Computed values

CdZrO3 (space group R3c), uniaxial strain ε = -3% along [1-100] / DFT-PBEsol / effective mass of electrons: 0.41 m_0
MoWSSe3 (space group P3m1), uniaxial strain ε = -3% along [0001] / rev-vdW-DF2 (remark: doubtful) / effective mass of electrons: 0.74 m_0
SnSi2Ge3 (space group Cc), biaxially strained by -0.75% in the (001) plane / r2SCAN+rVV10 / effective mass of electrons: 0.26 m_0
Si2GeO6 (space group C2) / DFT-PBEsol / effective mass of electrons: 0.52 m_0